* HfCaO₃ (space group R3̄): vdW-DF-cx energy relative to the Imma structure 20.28 meV/atom